Simulation summary

GGA-PBEsol run on Ta3Nb2C5 [C2/m], neutral Ta-on-Nb antisite, 30-atom cell finished: mean outward shift of the defect site's first shell of neighbours = -0.012 Å, largest shift of a host atom = 0.013 Å